Calculated properties

1. tetragonal Ba3Sc2Cu2O5S2 [I4/mmm], neutral Sc_Cu center, 28-atom cell, from the pure elements: r2SCAN formation enthalpy 0.19 eV
2. Rb2PdPtO4 [Pm], neutral Rb vacancy (next to 6 O and 3 Pt), 32-atom cell, from the pure elements: PBEsol (remark: doubtful: it relaxed to a cell whose proportions differ from the given one's by over 8%) formation enthalpy 3.14 eV
3. monoclinic YRh2Pt [C2/m], neutral v_Y center (20-fold site), 36-atom cell, from the pure elements: r2SCAN formation enthalpy 5.73 eV
4. triclinic Sn3Ge3Se2Te4 [P1], neutral Se_i center, 24-atom cell, from the pure elements: rVV10 formation enthalpy 1.49 eV
5. monoclinic CdZn7SeTe7 [Pm], neutral v_Te center (site 1 of 7), 32-atom cell, from the pure elements: PBEsol+D3(BJ) (remark: doubtful: it includes the strain energy of another functional's geometry) formation enthalpy 3.59 eV
6. tetragonal Pt6PdNi [P4/mmm], neutral Pd_Pt center (next to 4 Pd and 8 Pt), 32-atom cell, from the pure elements: BEEF-vdW (remark: doubtful: it includes the strain energy of another functional's geometry) formation enthalpy -0.03 eV
7. orthorhombic LaSeCl [Pnma], neutral Cl_i center, 24-atom cell, from the pure elements: MACE-MPA-0+D3(BJ) (machine-learned potential) formation enthalpy 0.78 eV
8. tetragonal Tl2PdBr4 [P4/mmm], neutral v_Pd center, 28-atom cell, from the pure elements: PBEsol formation enthalpy 2.05 eV
9. tetragonal VTaO4 [I-4m2], neutral Va_O center (next to 1 Ta and 2 V), 30-atom cell, from the pure elements: r2SCAN formation enthalpy 5.38 eV
10. rhombohedral Ta3W2Mo3 [R-3m], neutral v_Ta center, 32-atom cell, from the pure elements: MACE-MPA-0 (machine-learned potential) formation enthalpy 4.44 eV
11. InGa2Te4 [I-4], neutral Ga vacancy, 35-atom cell, from the pure elements: r2SCAN (remark: doubtful: this method may have relaxed the cell to another structure than the given one) formation enthalpy -0.93 eV
12. tetragonal SrAuZn3 [I4mm], neutral B_i center, 25-atom cell, from the pure elements: PBEsol formation enthalpy 1.63 eV
13. cubic TiFeNiAl [F-43m], neutral Fe_Ti center, 32-atom cell, from the pure elements: PET-OMat-S (machine-learned potential) formation enthalpy 1.05 eV
14. monoclinic KGeF3 [P21/m], neutral v_F center (4-fold site), 30-atom cell, from the pure elements: r2SCAN (remark: doubtful: it includes the strain energy of another functional's geometry) formation enthalpy 5.23 eV
15. trigonal In5AlN6 [P3m1], neutral Al_In center (site 2 of 5), 36-atom cell, from the pure elements: LDA (remark: doubtful: it includes the strain energy of another functional's geometry) formation enthalpy -2.68 eV
16. orthorhombic Hf2Pt2AlSb [Fdd2], neutral Sb_Al center, 24-atom cell, from the pure elements: r2SCAN+rVV10 (remark: doubtful: it includes the strain energy of another functional's geometry) formation enthalpy 2.02 eV